DFT results

crystal  theory  remark  result
glassy ZrO$_{2}$-Ta$_{2}$O$_{5}$-La$_{2}$O$_{3}$-SiO$_{2}$ (21.4 mol% Ta$_{2}$O$_{5}$, 16.6 mol% La$_{2}$O$_{3}$ and 11 mol% SiO$_{2}$, balance ZrO$_{2}$)  r2SCAN with HSE06's shift  a learned potential made the glass  calculated Tauc-plot optical bandgap 5.07 eV; index of refraction (n) for 633 nm light 2.063
amorphous Ge21Se55Te24  r2SCAN with HSE06's shift  a learned potential made the glass; this method failed a lab check: Tauc gap, between like materials  calculated Tauc-plot optical bandgap 1.25 eV
glassy Ta$_{2}$O$_{5}$-HfO$_{2}$-Sc$_{2}$O$_{3}$ (27.2 mol% Ta$_{2}$O$_{5}$ and 19.9 mol% Sc$_{2}$O$_{3}$, balance HfO$_{2}$)  r2SCAN with HSE06's shift  a learned potential made the glass  calculated Tauc-plot optical bandgap 4.90 eV; index of refraction (n) for 633 nm light 2.096
glassy Al$_{2}$O$_{3}$/ZnO-doped SiO$_{2}$ (12.4 mol% Al$_{2}$O$_{3}$ and 5.6 mol% ZnO)  r2SCAN with HSE06's shift  a learned potential made the glass  calculated Tauc-plot optical bandgap 6.21 eV; index of refraction (n) for 633 nm light 1.499
amorphous Hf77La15Zr8 oxynitride with 40% N  r2SCAN with HSE06's shift  a learned potential made the glass  calculated Tauc-plot optical bandgap 3.34 eV; index of refraction (n) for 633 nm light 2.398
glassy B$_{2}$O$_{3}$-doped SiO$_{2}$ (16.3 mol% B$_{2}$O$_{3}$)  r2SCAN with HSE06's shift  a learned potential made the glass  calculated Tauc-plot optical bandgap 8.07 eV; index of refraction (n) for 633 nm light 1.469
glassy SiO$_{2}$-BaO (45 mol% BaO, balance SiO$_{2}$)  r2SCAN with HSE06's shift  a learned potential made the glass  calculated Tauc-plot optical bandgap 5.91 eV; index of refraction (n) for 633 nm light 1.662
glassy Hf$_{0.59}$Al$_{0.41}$O$_{x}$N$_{y}$ (N/(N+O) = 0.25)  r2SCAN with HSE06's shift  a learned potential made the glass  calculated Tauc-plot optical bandgap 4.12 eV; index of refraction (n) for 633 nm light 2.095
glassy As$_{17}$Ge$_{50}$S$_{9}$Se$_{24}$  r2SCAN with HSE06's shift  a learned potential made the glass; this method failed a lab check: Tauc gap, between like materials  calculated Tauc-plot optical bandgap 0.545 eV
glassy TiO$_{2}$-ZrO$_{2}$-Nb$_{2}$O$_{5}$ (44 mol% ZrO$_{2}$ and 4.7 mol% Nb$_{2}$O$_{5}$, balance TiO$_{2}$)  r2SCAN with HSE06's shift  a learned potential made the glass  calculated Tauc-plot optical bandgap 4.22 eV; index of refraction (n) for 633 nm light 2.328
glassy B$_{2}$O$_{3}$-Al$_{2}$O$_{3}$-GeO$_{2}$-SiO$_{2}$ (19.8 mol% Al$_{2}$O$_{3}$, 19.8 mol% GeO$_{2}$ and 14.9 mol% SiO$_{2}$, balance B$_{2}$O$_{3}$)  r2SCAN with HSE06's shift  a learned potential made the glass  calculated Tauc-plot optical bandgap 6.25 eV; index of refraction (n) for 633 nm light 1.512
glassy Ta$_{2}$O$_{5}$-Al$_{2}$O$_{3}$-ZrO$_{2}$ (18.2 mol% ZrO$_{2}$ and 14.5 mol% Al$_{2}$O$_{3}$, balance Ta$_{2}$O$_{5}$)  r2SCAN with HSE06's shift  a learned potential made the glass  calculated Tauc-plot optical bandgap 4.81 eV; index of refraction (n) for 633 nm light 2.024